According to r2SCAN+rVV10, one Pb atom on a free-standing octahedral (1T) TiS2 monolayer missing one S atom from its upper face (where it lands from below) (remark: the spin state depends on the k-mesh) has a Hirshfeld moment of Pb of 0.01 μB and a net spin moment of 3.02 μB.